Calculated properties

According to r2SCAN meta-GGA, Rb2AgPdF6 (Fm-3m) has a net moment of 0.10 μB per atom.